First-principles data

formula & space group & case & theory & remark & A_iso(⁶⁹Ga) [MHz] & b(⁶⁹Ga) (axial hf term, A∥ = a + 2b) [MHz] \\
\hline
wurtzite GaN & P6_3mc, hexagonal & Zn_Ga–Al_Ga pair, charge 0, spin 1/2, about C1 symmetry, nucleus: Ga with 4 N at 1.95 Å, 5.04 Å from the atom with the most spin & DFT-HSE06 & the isotropic part lacks core polarization & -16.2 & 2.72 \\